| crystal | space group | system | expt. | theory | result |
|---|---|---|---|---|---|
| Chevrel-phase Mo$_{3}$Se$_{4}$ | - | - | density = 6.81 g/cm³ (rhombohedral Chevrel phase) | r²SCAN | volumetric mass density 6.46 g cm⁻³; energy above the convex hull of competing phases 38 meV per atom; cohesive energy of the solid 4.46 eV per atom; DOS at E$_{F}$ 0.51 per eV per atom |
| Cu$_{3}$Ga | I4/mmm | - | - | r²SCAN | volumetric mass density 8.91 g cm⁻³; energy above the convex hull of competing phases 7 meV per atom; cohesive energy of the solid 3.73 eV per atom; DOS at E$_{F}$ 0.28 per eV per atom |
| CrS$_{4}$V$_{2}$ | C2/m | - | - | r²SCAN | volumetric mass density 4.08 g cm⁻³; energy above the convex hull of competing phases 16 meV per atom; cohesive energy of the solid 4.73 eV per atom; DOS at E$_{F}$ 0.03 per eV per atom |
| Mg$_{2}$O$_{4}$Pb | Imma | - | - | r²SCAN | volumetric mass density 6.16 g cm⁻³; cohesive energy of the solid 4.61 eV per atom |
| HLaPdSi | P-6m2 | - | - | r²SCAN | volumetric mass density 6.79 g cm⁻³; energy above the convex hull of competing phases 137 meV per atom; cohesive energy of the solid 4.50 eV per atom; DOS at E$_{F}$ 0.49 per eV per atom |
| NaSb3O4Br2 | Amm2 | - | - | r²SCAN+rVV10 | volumetric mass density 5.73 g cm⁻³; energy above the convex hull of competing phases 12 meV per atom; cohesive energy of the solid 3.82 eV per atom |
| RbLiMoO4 | Cc | - | - | r²SCAN | volumetric mass density 3.25 g cm⁻³; energy above the convex hull of competing phases -13 meV per atom; cohesive energy of the solid 5.07 eV per atom |
| BaSbTe3 | P212121 | - | - | r²SCAN | volumetric mass density 5.78 g cm⁻³; energy above the convex hull of competing phases -16 meV per atom; cohesive energy of the solid 3.21 eV per atom |
| SSe$_{3}$Y$_{3}$ | I4$_{1}$32 | - | - | r²SCAN | volumetric mass density 4.85 g cm⁻³; energy above the convex hull of competing phases 34 meV per atom; cohesive energy of the solid 5.47 eV per atom; DOS at E$_{F}$ 0.37 per eV per atom |
| CrN$_{2}$ | P6$_{3}$/mmc | - | - | r²SCAN | volumetric mass density 5.69 g cm⁻³; energy above the convex hull of competing phases 235 meV per atom; cohesive energy of the solid 4.70 eV per atom |
| rhombohedral Bi | R-3m | - | density = 9.78 g/cm³ (printed as specific gravity) | r²SCAN+D4 | volumetric mass density 9.66 g cm⁻³; energy above the convex hull of competing phases 0 meV per atom; DOS at E$_{F}$ 0.08 per eV per atom |
| AsLiO$_{3}$ | R3c | - | AsLiO3 (C2/c): density = 3.66 g/cm³ (single crystal, pycnometry) | r²SCAN | volumetric mass density 5.07 g cm⁻³; cohesive energy of the solid 4.16 eV per atom |
| AgGaHg$_{2}$Te$_{4}$ | I-42m | - | - | r²SCAN | volumetric mass density 6.84 g cm⁻³; energy above the convex hull of competing phases 3 meV per atom; cohesive energy of the solid 2.23 eV per atom |
| Sr6YSc(BO3)6 | R-3 | - | - | r²SCAN | volumetric mass density 4.19 g cm⁻³; energy above the convex hull of competing phases -9 meV per atom; cohesive energy of the solid 6.54 eV per atom |
| CN$_{4}$Ti$_{5}$ | R-3m | - | - | optB86b-vdW | volumetric mass density 5.34 g cm⁻³; energy above the convex hull of competing phases 9 meV per atom; DOS at E$_{F}$ 0.40 per eV per atom |
| RuSiTi | Cm | spin-restricted | - | r²SCAN | volumetric mass density 6.95 g cm⁻³; cohesive energy of the solid 6.14 eV per atom; DOS at E$_{F}$ 0.357 per eV per atom |
| natisite-type GeLi$_{2}$O$_{5}$Ti | - | - | - | r²SCAN+U | volumetric mass density 3.68 g cm⁻³; energy above the convex hull of competing phases 5 meV per atom |
| BiTi$_{2}$Zr | Cmcm | - | - | r²SCAN | volumetric mass density 7.86 g cm⁻³; energy above the convex hull of competing phases -47 meV per atom; cohesive energy of the solid 4.65 eV per atom; DOS at E$_{F}$ 0.53 per eV per atom |
| CuPSr | P6$_{3}$/mmc | - | - | r²SCAN | volumetric mass density 4.88 g cm⁻³; energy above the convex hull of competing phases -127 meV per atom; cohesive energy of the solid 3.99 eV per atom; DOS at E$_{F}$ 0.05 per eV per atom |
| As$_{2}$Rb$_{2}$Si | Ibam | - | - | r²SCAN | volumetric mass density 3.57 g cm⁻³; energy above the convex hull of competing phases -96 meV per atom; cohesive energy of the solid 2.96 eV per atom |
| Ba$_{2}$Bi$_{2}$Ca | Pnma | - | - | r²SCAN | volumetric mass density 5.64 g cm⁻³; energy above the convex hull of competing phases 94 meV per atom; cohesive energy of the solid 3.21 eV per atom |
| tetragonal CoNd₅Te₂ | I4/mcm | - | - | r²SCAN | volumetric mass density 7.28 g cm⁻³; energy above the convex hull of competing phases 89 meV per atom; DOS at E$_{F}$ 0.79 per eV per atom |
| Ag$_{2}$Zr | I4/mmm | - | - | r²SCAN | volumetric mass density 8.99 g cm⁻³; cohesive energy of the solid 3.86 eV per atom; DOS at E$_{F}$ 0.287 per eV per atom |
| C$_{2}$Hf$_{3}$In$_{2}$Ti | P3m1 | - | - | r²SCAN | volumetric mass density 10.23 g cm⁻³; energy above the convex hull of competing phases 16 meV per atom; cohesive energy of the solid 6.27 eV per atom; DOS at E$_{F}$ 0.25 per eV per atom |